First-principles data

r2SCAN+rVV10 predicts that a single Ta atom adsorbed on monolayer MoTe$_{2}$ (remark: this method missed its lab check on metal adatoms; the adatom is metastable, as it's lower once it enters or rearranges the surface; the program warned about an electronic state) has an energy change on adsorbing an isolated atom on the surface (negative if bound) of -2.439 eV.

HSE predicts that Mg on Si's site next to Si on N's site in β-Si3N4 (space group P63/m) (charge 0, spin 1/2, on the N site with 3 Si at a mean 1.73 Å, about Cs symmetry, nucleus: Si with 3 N at 1.74 to 1.77 Å and 1 Mg at 2.45 Å, 3.11 Å from the atom with the most spin) (remark: the isotropic part lacks core polarization) has a ²⁹Si principal hyperfine coupling constant (smallest in magnitude) of -509 MHz, a ²⁹Si principal hyperfine coupling constant (intermediate in magnitude) of -514 MHz and a ²⁹Si HF tensor principal value A$_{ii}$ (largest in magnitude) of -616 MHz.

PBEsol on rescaled r2SCAN geometries gives Cu2Al3 (space group P-3m1) (remark: not checked against measurements) a bulk ballistic conductance per unit area along [2$\bar{1}$$\bar{1}$0] at 300 K of 0.580 ×10¹⁵ S/m².

r2SCAN ΔSCF on r2SCAN+rVV10 geometries gives an O atom (in C8H23OSb2Si2; bonded to C and Sb; accepting an H bond from O) of the adsorbed product of the step O-Sb(OEt)2* + Sb(SiMe3)3 → O-Sb(OEt)(Sb(SiMe3)2)* + SiMe3(OEt) (earlier: Sb(OEt)3 binds at O-H and loses OEt as EtOH) on α-cristobalite SiO$_{2}$(101) surface with 4.9 single silanol groups per nm² (surface coverage 0.61 nm⁻²) (remark: not checked against measurements; the product may have lower forms; less sure, as electrons probably drifted into a level that the hole pulls down) a core-level O 1s binding-energy shift (relative to O bonded to C and Sb in gaseous Sb(OEt)3) of 0.14 eV and a final-state (screening) part of the O 1s shift (relative to O bonded to C and Sb in gaseous Sb(OEt)3) of -0.98 eV.

r2SCAN on HSE06 geometries predicts that the complex formed by Sn incorporated on the Ga sublattice and O incorporated on the As sublattice in GaAs (charge +1, spin 1/2, about C3v symmetry, nucleus: As with 4 Ga at 2.45 to 2.46 Å, 6.26 Å from the atom with the most spin, mean of 3 alike) (remark: this charge is never the stable one) has a ⁷⁵As nuclear quadrupole coupling constant of 7.07 MHz and a spin-up minus spin-down electron count in the atom's Voronoi cell of 0.022 electrons.

r2SCAN+rVV10//rev-vdW-DF2 gives the reaction of adsorbed BH$_{3}$ with adsorbed F to give adsorbed BH$_{2}$ and adsorbed HF on Rh(111) pre-covered with 11.9 F atoms per nm² (surface cell area 1.01 nm²) (remark: not checked against measurements; an adsorbed state may be short-lived; the slab's lower magnetic state isn't used) a ΔE$_{r}$ (each adsorbed species calculated separately) of -1.96 eV.

r2SCAN+rVV10 predicts that one Kr atom in amorphous Ta2O5 (at one cell's lowest site, centred 3.22 Å from the nearest atom of the undisturbed glass, closest contact Kr to O 3.25 Å) (remark: not checked against measurements; a learned potential made the glass) has an incorporation energy relative to the isolated gas species (negative if bound) of -0.37 eV and a zero-point energy (ZPE) contribution to the energy of solution of 0.01 eV.

rev-vdW-DF2 gives the reaction Ir(EtCp)(chd)* → Ir(cyclo[CH2CHCHCHCHCH])(EtCp)* + H* on Ir(100) (chd: 1,3-cyclohexadiene) (remark: this method puts whole depositions too far uphill; an adsorbed state has a lower form, perhaps behind a barrier; an adsorbate's ring lies on the surface, and has nearly left its metal) a ΔE$_{r}$ (each adsorbed species calculated separately) of -3.96 eV.

HSE06 on r2SCAN+rVV10 geometries predicts that Hf$_{0.5}$Zr$_{0.5}$O$_{2}$:(Sc,H) in the polar Pca2₁ phase, 3.12% cation-site Sc and 1.56% anion-site H (zero stress, single Zr$_{16}$Hf$_{15}$ScO$_{63}$H SQS, homogeneous polarization switching via Pbcm, O ions crossing the cation planes) (remark: not checked against measurements) has a polarisation switching barrier of 175.5 meV per formula unit.

rev-vdW-DF2 gives the band of the O-H stretch of hydrogen-bonded OH bonded to two Zn (one mode per cell) at the reacting site after the step O-H* + O-ZnEt* → (O)2Zn* + C2H6 (earlier: ZnEt2 binds at O-H and loses Et as C2H6) on amorphous InGaZnO$_{4}$ surface model (OH coverage = 6.9 nm⁻²) (cell area 1.2 nm²) (remark: not checked against measurements; one small patch, and a learned potential made the glass; the product may have lower forms) a surface-normal component of the infrared intensity per cell of 20 km/mol.

r2SCAN + harmonic transition-state theory gives O vacancy close to the GaN(0001)/Al$_{2}$SiO$_{5}$ interface (2.4 Å into the amorphous Al2SiO5 from interface 1, the Ga face, (0001), of GaN against Al2SiO5, total charge 0, reaction: Si-Si + H2 → Si-H + H-Si) (remark: one path at one site in one model; only H's modes are counted; no tunnelling; not checked against measurements) a kinetic isotope effect on the reverse rate constant, k$_{H}$/k$_{D}$, at 125 °C of 4.2 and a kinetic isotope effect on the reverse rate constant, k$_{H}$/k$_{D}$, at 400 °C of 2.4.

r2SCAN+rVV10 predicts that a shorted capacitor of polar (Pca21) Hf0.5Zr0.5O2 (001) on Ti-ended TiN(111) and under RuAl(110) (8 cation planes thick, ordered alloy, rock-salt TiN and CsCl-type RuAl strained to fit the film, abrupt single-domain model, polarization counted from cubic fluorite, polarized away from the top interface, at the interface that the polarization points toward) (remark: not checked against measurements; the film became distorted at an interface; the film reconstructed here) has a surface density of contacts between the film's Zr and the electrode's Ti of 13.9 per nm², a minimum d(Zr–Ti) across the interface (film Zr, electrode Ti) of 2.89 Å and an average Zr(film)–Ti(electrode) contact distance of 3.38 Å.